Simulation summary

PET-MAD-S 1.6 (machine-learned potential) gives RbAgZnS₂ (Cmme, No. 67) a G_VRH of 8.21 GPa, a Hill-averaged Young's modulus of 22.00 GPa, a Poisson's ratio (Hill) of 0.340, a polycrystalline longitudinal sound velocity of 2.833 km/s, a vt (polycrystal) of 1.394 km/s and a Debye characteristic temperature from elastic data of 158.6 K.

PET-MAD-S 1.6 (machine-learned potential) predicts that Ag₅Pd₃ (C2/m, No. 12) has a G_VRH of 37.23 GPa, a Hill-averaged Young's modulus of 100.6 GPa, a max. Γ phonon freq. (computed cell) of 189.2 cm-1, a ΔE_mix vs. P63/mmc Ag and P63/mmc Pd of -44.52 meV per atom, a Poisson's ratio (Hill) of 0.351 and a polycrystalline longitudinal sound velocity of 3.863 km/s.

EAM (force field) predicts that Ag8Al (I4/mmm) has a G_VRH of 29.80 GPa, a Hill-averaged Young's modulus of 81.32 GPa, an elastic stiffness constant C11 of 151.3 GPa, an elastic stiffness constant C12 of 60.06 GPa, an elastic stiffness constant C13 of 88.76 GPa and an elastic stiffness constant C33 of 121.5 GPa.

PET-OMat-S (machine-learned potential) predicts that LaRh2B2N (I4/mmm) has a G_VRH of 81.81 GPa, a Hill-averaged Young's modulus of 215.1 GPa, an elastic stiffness constant C11 of 275.9 GPa, an elastic stiffness constant C12 of 151.7 GPa, an elastic stiffness constant C13 of 144.2 GPa and an elastic stiffness constant C33 of 310.1 GPa.

PET-OMat-S (machine-learned potential) gives FeRhPd (P4/nmm, No. 129) a G_VRH of 130.8 GPa, a Hill-averaged Young's modulus of 338.4 GPa, an elastic stiffness constant C11 of 469.8 GPa, an elastic stiffness constant C12 of 136.7 GPa, an elastic stiffness constant C13 of 218.7 GPa and an elastic stiffness constant C33 of 367.1 GPa.

PET-OMat-S (machine-learned potential) predicts that Fe₉AlGa₂ (Immm, No. 71) has a G_VRH of 41.88 GPa, a Hill-averaged Young's modulus of 111.9 GPa, a max. Γ phonon freq. (computed cell) of 359.2 cm-1, a mixing energy relative to Fe₃Ga and Fe₃Al in the Fm3̄m structure of -1.126 meV per atom, a Poisson's ratio (Hill) of 0.337 and a polycrystalline longitudinal sound velocity of 4.662 km/s.

SevenNet-0 (machine-learned potential) gives Fe12Si3Ge (Pm-3m) a G_VRH of 48.05 GPa, a Hill-averaged Young's modulus of 132.2 GPa, a max. Γ phonon freq. (computed cell) of 330.7 cm-1, a mixing energy relative to Fe₃Ge and Fe₃Si in the Fm3̄m structure of -1.643 meV per atom, a Poisson's ratio (Hill) of 0.375 and a polycrystalline longitudinal sound velocity of 5.609 km/s.

PET-MAD-S 1.6 (machine-learned potential) gives NaLi2WO3F3 (R3) a G_VRH of 33.97 GPa, a Hill-averaged Young's modulus of 85.07 GPa, an elastic stiffness constant C11 of 108.3 GPa, an elastic stiffness constant C12 of 34.84 GPa, an elastic stiffness constant C13 of 30.16 GPa and an elastic stiffness constant C33 of 107.7 GPa.

PET-MAD-S 1.6 (machine-learned potential) predicts that Ru₂ZnAl₃ (P4/mmm, No. 123) has a G_VRH of 97.59 GPa, a Hill-averaged Young's modulus of 241.7 GPa, an elastic stiffness constant C11 of 259.2 GPa, an elastic stiffness constant C12 of 115.3 GPa, an elastic stiffness constant C13 of 91.43 GPa and an elastic stiffness constant C33 of 269.8 GPa.

MACE-MPA-0 (machine-learned potential) predicts that Ni2Cu3Al4In (Cm) has a G_VRH of 52.84 GPa, a Hill-averaged Young's modulus of 137.9 GPa, a max. Γ phonon freq. (computed cell) of 332.5 cm-1, a mixing energy relative to Ni₂Cu₃Al₅ and Ni₂Cu₃In₅ in the Cm structure of 54.24 meV per atom, a Poisson's ratio (Hill) of 0.305 and a polycrystalline longitudinal sound velocity of 5.532 km/s.

DFT-r2SCAN gives GaSi₃C₃N (Pm, No. 6) a G_VRH of 176.6 GPa, a Hill-averaged Young's modulus of 418.3 GPa, a Poisson's ratio (Hill) of 0.184, a theoretical Vickers hardness (Hv, empirical model) of 26.66 GPa, a polycrystalline longitudinal sound velocity of 10.64 km/s and a vt (polycrystal) of 6.622 km/s.

SevenNet-0+D3(BJ) (machine-learned potential) gives ZrSnSSe3 (Pm) a G_VRH of 15.40 GPa, a Hill-averaged Young's modulus of 39.57 GPa and a Poisson's ratio (Hill) of 0.285.

MACE-MPA-0 (machine-learned potential) predicts that Zr₄V₈W₄C₅N₃ (Fmm2, No. 42) has a G_VRH of 97.20 GPa, a Hill-averaged Young's modulus of 251.8 GPa, a max. Γ phonon freq. (computed cell) of 677.5 cm-1, a mixing energy relative to ZrV₂WN₂ and ZrV₂WC₂ in the Pmma structure of 28.97 meV per atom, a Poisson's ratio (Hill) of 0.295 and a polycrystalline longitudinal sound velocity of 6.106 km/s.

PET-OMat-S (machine-learned potential) predicts that In3Al2N2P3 (R3m) has a G_VRH of 33.49 GPa, a Hill-averaged Young's modulus of 88.58 GPa, an elastic stiffness constant C11 of 138.4 GPa, an elastic stiffness constant C12 of 54.25 GPa, an elastic stiffness constant C13 of 48.04 GPa and an elastic stiffness constant C33 of 172.9 GPa.

MACE-MPA-0 (machine-learned potential) gives TaNb₃P₈ (P1, No. 1) a G_VRH of 76.80 GPa, a Hill-averaged Young's modulus of 198.5 GPa, a max. Γ phonon freq. (computed cell) of 368.0 cm-1, a mixing energy relative to NbP₂ and TaP₂ in the C2/m structure of -5.256 meV per atom, a Poisson's ratio (Hill) of 0.292 and a polycrystalline longitudinal sound velocity of 6.521 km/s.

PET-OMat-S (machine-learned potential) predicts that FeCoB₂ (Amm2, No. 38) has a G_VRH of 144.3 GPa, a Hill-averaged Young's modulus of 369.5 GPa, a mixing energy relative to FeB and CoB in the Cmcm structure of 9.533 meV per atom, a Poisson's ratio (Hill) of 0.280, a polycrystalline longitudinal sound velocity of 8.099 km/s and a vt (polycrystal) of 4.474 km/s.